At the LDA level, a slab cut parallel to the (001) plane of Ba$_2$CoN$_2$ (roughly 13 angstroms thick, using the ordered phase's crystallographic axes, outermost nitrogen atoms replaced by oxygen) shows a net spin moment of 0.40 μB/atom. According to LDA+SOC, ScFe$_6$Ge$_6$ (P6/mmm, No. 191) (remark: not the ground state) has a net spin moment of 0.58 μB/atom. According to rSCAN, Ca3FeO4 (Pm-3m) has a net spin moment of 0.50 μB/atom. At the PBEsol level, a (10-10) film of WTi2O6 (about 13 Å thick (on the ordered crystal's own axes)) shows a net spin moment of 0.00 μB/atom. According to r2SCAN, UMo2O6 (C2/m) has a net spin moment of 0.22 μB/atom. According to PBEsol, the thortveitite-type Co$_2$As$_2$O$_7$(110) surface (9.9 Å slab) has a net spin moment of 0.55 μB/atom. According to r2SCAN, the Ta$_5$Fe(101) surface (P4/mmm, No. 123) (9.1 Å slab) has a net spin moment of 0.15 μB/atom. According to mBEEF, the CoNi$_4$(001) surface (I4/m, No. 87) (5.2 Å slab) has a net spin moment of 1.04 μB/atom. At the r2SCAN+rVV10 level, hexagonal CsVCl$_3$ (remark: not the ground state) shows a net spin moment of 0.60 μB/atom. According to BEEF-vdW, the FeRhAl$_2$(110) surface (P4/mmm, No. 123) (4.1 Å slab) has a net spin moment of 0.56 μB/atom. According to PBEsol, the MnSbTe(001) surface (P2$_1$/c, No. 14) (11.8 Å slab) has a net spin moment of 0.58 μB/atom. At the vdW-DF2 level, the (101) surface of Fe2Si (P4/mmm) (10.5 Å film) shows a net spin moment of 0.91 μB/atom. At the PBEsol level, Ru$_4$Co (R$\bar{3}$m, No. 166) shows a net spin moment of 0.24 μB/atom. According to r2SCAN, the (010) surface of Rh6NiAl5 (Cmmm) (6.3 Å film) has a net spin moment of 0.18 μB/atom. According to LDA, VNi$_6$Ge$_6$ (P6/mmm, No. 191) has a net spin moment of 0.16 μB/atom. At the PBEsol level, the CoPtCuAl$_5$(110) surface (P4mm, No. 99) (6.0 Å slab) shows a net spin moment of 0.00 μB/atom. According to mBEEF, LaCr$_2$Si$_2$C (P4/mmm, No. 123) has a net spin moment of 0.41 μB/atom. According to LDA, the (010) surface of SrNiF4 (Cmc21) (14.3 Å film) (remark: not the ground state) has a net spin moment of 0.33 μB/atom. According to PBEsol, the (11-20) surface of Ir3Co (R-3m) (6.7 Å film) has a net spin moment of 0.50 μB/atom. At the r2SCAN+D3(BJ) level, the (100) surface of Rb2TiF5 (Immm) (10.0 Å film) shows a net spin moment of 0.12 μB/atom. According to HISS, the RbGdO$_2$(11$\bar{2}$0) surface (R$\bar{3}$m, No. 166) (7.0 Å slab) has a net spin moment of 1.75 μB/atom. According to HISS, Fe$_{16}$InGa (C2/m, No. 12) has a net spin moment of 2.47 μB/atom. At the r2SCAN level, CoPt2 (Cmcm) shows a net spin moment of 0.89 μB/atom. According to r2SCAN, Ba2MnB2O6 (C2/m) (remark: not the ground state) has a net spin moment of 0.45 μB/atom.